Simulation summary

r2SCAN molecular dynamics gives a recoiling Al atom in AlAs (space group F-43m) (144-atom simulation box at 0 K, 4 bonded As neighbours, impulse along [1 1 0.17] at 28° to the direction towards one of them, Al atom 4.0 Å forward along the recoil axis and 0.5 Å off it) (remark: not checked against measurements; from the kinematics of one head-on collision with a free atom) a minimum incident Xe ion energy to transfer the threshold displacement energy (any surviving defect) of 29.0 eV and a threshold electron energy for any lasting knock-on damage of 173 keV.
optB88-vdW on rev-vdW-DF2 geometries gives an ordered monolayer of the carboxylic acid C7H5F9O2 (R-COOH → RCOO* + H*, R = 1H,1H,2H,2H-perfluorohexyl, H* on a surface anion) on bare (10-10)-oriented GaN surface (3.04 molecules/nm², 1 per cell) (remark: not checked against measurements) an average reaction energy per adsorbate (uncoated surface and gas as reference, negative = favourable) of -4.34 eV.
RPBE on rescaled r2SCAN geometries predicts that the Co-P pair (Co on Cu's site and P on Cu's site) in Cu (space group Fm-3m) (108 atoms in the defect-free supercell) (remark: the same calculation in r2SCAN missed its lab check on indium's pairs in Cu and Ag) has an E_bind for the most energetically favourable geometry found (positive if bound) of 0.166 eV.
DFT-r2SCAN predicts that an In atom (bonded to 7 O at 2.10 to 2.44 Å) in a-In-Ga-O (cation ratio In:Ga = 2:1) (defect-free, melt-quenched sample 8) (remark: such values missed their lab check, which had only other elements; a learned potential made the glass) has a ¹¹⁵In quadrupole coupling C_Q (eQV_zz/h) of -196 MHz and a ηQ of 0.89.